Computed values

At the DFT (r2SCAN) level, zincblende InP in F-43m, No. 216 shows an In-P bond length (4 nearest P atoms) of 2.58 angstrom and a stretching force constant between indium and each of its 4 nearest phosphorus atoms of 5.6 eV/Å².